crystal & symmetry & system & functional & remark & result \\
\hline
beta-Si3N4 & P63/m & Cr on Si's site, net spin 3 μB at charge -1 and 4 μB at charge -2 & HISS + one-dimensional multiphonon theory with HSE06 coupling & such values missed their lab check badly, and real capture can be far faster & direct multiphonon capture cross-section at 300 K (electron capture at charge -1) 1.9e-22 cm² \\
low quartz (SiO2) & - & substitutional platinum on the silicon site, net spin 1 μB at charge +1 and 2 μB at charge 0 & r2SCAN + one-dimensional multiphonon theory with HSE06 coupling & the spin is unsure; a lower electronic state was found; depends on where the coupling is taken; such values missed their lab check badly, and real capture can be far faster & direct multiphonon capture cross-section at 300 K (hole capture at charge 0) 3.2e-15 cm² \\
4H-SiC & - & substitutional beryllium on the carbon site, on the quasi-cubic site of C, net spin 1 μB at charge +3 and 0 μB at charge +2 & HSE06 + one-dimensional multiphonon theory & it has rearranged away from the named sites; from an extrapolated curve; other routes probably dominate; such values missed their lab check badly, and real capture can be far faster & direct multiphonon capture cross-section at 300 K (electron capture at charge +3) 8.3e-22 cm²; direct multiphonon capture cross-section at 150 K (electron capture at charge +3) 7.6e-23 cm²; direct multiphonon capture cross-section at 450 K (electron capture at charge +3) 1.1e-20 cm²; direct multiphonon capture coefficient at 300 K (electron capture at charge +3) 1.6e-14 cm³/s; activation energy of the capture cross-section near 300 K (electron capture at charge +3) 0.14 eV \\
diamond cubic Si & Fd-3m & substitutional gold, net spin 1 μB at charge 0 and 0 μB at charge -1 & DD-r2SCAN + one-dimensional multiphonon theory with HSE06 coupling & the spin is unsure; the carrier changes its orbital on the way; from an extrapolated curve; other routes probably dominate; such values missed their lab check badly, and real capture can be far faster & direct multiphonon capture cross-section at 300 K (hole capture at charge -1) 2.6e-19 cm² \\